Computed values

crystal  space group  case  method  remark  result
Co6BSn2  Fm-3m  -  SevenNet-0 (machine-learned potential)  -  longitudinal sound speed in the polycrystalline material 5.378 km/s; S-wave velocity of the polycrystalline material 2.363 km/s; Debye temperature from elastic constants 345.6 K
Sc3Se2S  Immm  (100) surface, 7.5 Å film  r²SCAN+SOC  -  density of states N(E) averaged over approximately EF ± 0.2 eV 0.619 states/eV per atom
BaMnP2S8  P-3  (11-20) slab, thickness t = 8.7 Å  HSEsol  doubtful: the gap is so narrow that the bands may be crossed or inverted  calculated bandgap energy 0.12 eV
SnZrBr6  R-3  (11-20) surface, 6.8 Å film  HISS  doubtful: it includes the strain energy of another functional's geometry  surface energy per unit area 0.11 J m⁻²
GaNbO4  P2/c  (001) surface, 9.9 Å film  GGA-PBEsol  -  ionization potential 6.95 eV
TiVMo2N4  P3m1  (11-20) slab, thickness t = 4.2 Å  GGA-PBEsol  -  surface energy per unit area 2.76 J m⁻²
Fr2Zn2Te3  C2/m  (010) surface, 11.2 Å film  GGA-PBEsol  doubtful: the cell's symmetry or starting geometry may have kept it from a lower structure  surface energy per unit area 0.17 J m⁻²
Ba2CdP2  Cmc21  (1 0 0) slab, thickness t = 8.9 Å  GGA-PBEsol  -  surface energy per unit area 0.84 J m⁻²
MoInO4  Cmmm  (0 1 0) slab, thickness t = 6.8 Å  PBEsol+DMFT  -  largest paramagnetic-state d-shell local moment at long times 0.676 μB; maximum instantaneous local moment of a d shell 1.668 μB; effective mass enhancement 1.638
BaScAs  P4/nmm  (1 0 1) slab, thickness t = 4.0 Å  BEEF-vdW  -  vacuum work function 3.23 eV
Ba3Sb2P  P-62m  substitutional tin impurity at the antimony site (Sn_Sb), doped with 25% tin  r²SCAN  -  a 9.028 Å; lattice parameter c 6.848 Å; average distance from the dopant site to its nearest neighbor 2.863 Å; atomic volume change ΔΩ/Ω0 0.707 %
BeCd3S4  P-43m  substitutional antimony impurity at the sulfur site (Sb_S), sublattice concentration 1/16  r²SCAN  -  total spin moment ms of the cell 1 μB; largest atomic spin magnetic moment 0.210 μB